formula; case; theory; remark; ΔEb (positive if bound) with respect to H_i 7.0 Å deep in the 4H-SiC, EF = E_VBM(4H-SiC) [eV]
Si-site C complexed with H in the vicinity of the interface between SiO2 and basal-plane 4H-SiC; 1.4 Å inside 4H-SiC from interface 2, SiO2/4H-SiC on the (000-1) C face; hybrid DFT (HSE06); "one site in one model; includes a wider rearrangement of the stack; its depth differs with its charge; not checked against measurements"; 1.27